Computed values

Calculations on Ga₈N in I4/mmm with OFR2 yield an average DOS within approximately ±0.4 eV of the Fermi level of 0.356 states/eV per atom.
Calculations on InSnBi(110) in F4̄3m (film thickness 12.9 Å) with GGA-PBEsol yield an average DOS within approximately ±0.2 eV of the Fermi level of 0.442 states/eV per atom.
With HISS, we obtain for Mg₂CdZn₂Se₅(112̄0) in R3m (film thickness 6.2 Å) an electron affinity of 3.29 eV.
With r²SCAN+rVV10, we obtain for the neutral Inᵢ defect in La₃Pt₂NiIn₃ in P31m (27 atoms per supercell) (remark: doubtful: the average over energy may be far from the value at the Fermi level itself, and can even change the other way) an average DOS within approximately ±0.4 eV of the Fermi level of 0.538 states/eV per atom.
Calculations on Ra4Mg4Sb3PH4 in P3m1 with HSE yield a CBM effective mass of 0.37 m_0.
Calculations on Ta substituting for Ge (4-fold site) in γ-Ge3N4 in Fd-3m (1 in 12) with r²SCAN yield an a of 8.294 Å, a mean dopant-site bond length (CN = 4) of 1.958 Å and a volumetric strain based on volume per atom of 2.899 %.
Calculations on the Zn_Fe defect in HfCrFeAl in F4̄3m (1 in every 8 substituted) with GGA-PBEsol yield a total magnetization of the cell of 24 Bohr magnetons and a largest local spin magnetic moment μ_spin of 2.646 Bohr magnetons.
With DFT-LDA, we obtain for AlBAs₂(112̄0) in R3m (film thickness 3.7 Å) an ionisation energy of 5.64 eV.
With SOGGA, we obtain for the neutral V_Ta defect (site 3 of 3) in Ta₃W₂N₅ in Amm2 (50-atom supercell, referenced to the pure elements) (remark: doubtful: it includes the strain energy of another functional's geometry) a defect formation enthalpy ΔH_f of 1.55 eV.
With PBEsol+D3(BJ), we obtain for the (001) surface of MgLa2 in Cmcm (8.6 Å film) (remark: doubtful: the cells may differ in a second way, such as a distortion that only some of them made, so their differences needn't come from the stated change) an average DOS within approximately ±0.2 eV of the Fermi level of 1.692 states/eV per atom.
Calculations on Pd₄Si(100) in P4/nbm (film thickness 11.0 Å) with HSE yield a work function Φ of 4.32 eV.
With HSE, we obtain for InGaS₂ in P2₁/m a calculated band gap of 1.55 eV.